Formula & Symmetry & Theory & Remark & Electron band mass [m0] \\
\hline
SrPbSSe & R3m & LDA & - & 0.22 \\
NICl₆ & P4̄2₁m & HSE06+D3 & doubtful & 2.31 \\